First-principles data

With r²SCAN, we obtain for interstitial N complexed with the H interstitial in alpha-GaN (charge 0, C1 symmetry, local vibrational mode: the 8th highest of 8, in a phonon gap) a mode kinetic energy fraction on N at 1.02 Å from the defect's H of 0.52, a fraction of the mode's kinetic energy on a Ga atom 1.86 Å from the defect's N atom of 0.13, a KE(defect N)/KE(mode) of 0.11, a KE(defect H)/KE(mode) of 0.04, a fraction of the mode's kinetic energy on a Ga atom 1.87 Å from the defect's N atom of 0.03 and a kinetic energy fraction of the mode localized on a Ga atom near the defect of 0.03.

With r²SCAN, we obtain for N on Si's site next to a vacancy of Si in diamond cubic Si (Fd-3m) (charge +1, C3v symmetry, local vibrational mode: the only one, 2-fold degenerate) a KE(defect N)/KE(mode) of 0.79, a squared amplitude of the normalized mass-weighted eigenvector on a Si atom 1.84 Å from the defect N, largest of 3 such values of 0.07, a kinetic energy fraction of the mode localized on the 2nd largest contributor of the 3 Si neighbors at 1.84 Å from the defect N of 0.07 and a 3rd highest kinetic energy distribution (KED) fraction among the 3 silicon atoms 1.84 Å from the defect's nitrogen of 0.07.

Calculations on interstitial C complexed with Ti incorporated on the Si sublattice in 4H-SiC (4H polytype, charge 0, Cs symmetry, local vibrational mode: the 2nd highest of 3, an asymmetric Si-C-Ti stretch) with r²SCAN (remark: may lie within the host's longitudinal optical band) yield a KE(defect C)/KE(mode) of 0.46, an E_kin(atom)/E_kin(mode) for one C at 1.34 Å from the defect C of 0.23, a fraction of the mode's kinetic energy on a Si atom 1.73 Å from the defect's C atom of 0.18 and an angle between the c axis and the displacement of the defect C atom of 21 deg.

Calculations on P incorporated on the Si sublattice complexed with P incorporated on the Si sublattice in beta-Si3N4 (charge 0, Cs symmetry, local vibrational mode: the 4th highest of 4, in a phonon gap) with r²SCAN yield a mode kinetic energy fraction on N at 1.54 Å from the defect's P of 0.27, a kinetic energy fraction of the mode localized on a Si atom near the defect of 0.26, a KE(defect P)/KE(mode) of 0.14, a fractional contribution to the mode's kinetic energy from the largest contributor of 3 nitrogen atoms 1.70 Å from the defect's phosphorus of 0.04, a proportion of the vibrational mode's kinetic energy carried by an N neighbour 1.70 Å away from the P of the defect (2nd greatest share of 3 such neighbours) of 0.03 and a fraction of the mode's kinetic energy on an N atom 1.70 Å from the defect's P (3rd largest fraction among 3 such atoms) of 0.03.

Calculations on interstitial F next to interstitial H in α-quartz SiO2 (P3221) (charge 0, C1 symmetry, local vibrational mode: the highest of 3, mainly a stretch of O-H) with r²SCAN yield a KE(defect H)/KE(mode) of 0.94, a mode kinetic energy fraction on O at 0.97 Å from the defect's H of 0.06 and an angle between the c axis and the displacement of the defect H atom of 79 deg.

With r²SCAN, we obtain for Sn on Hf's site next to interstitial H in monoclinic HfO2 (P21/c) (charge +1, C1 symmetry, local vibrational mode: the highest of 2, mainly a stretch of O-H) a KE(defect H)/KE(mode) of 0.94 and a mode kinetic energy fraction on O at 0.98 Å from the defect's H of 0.06.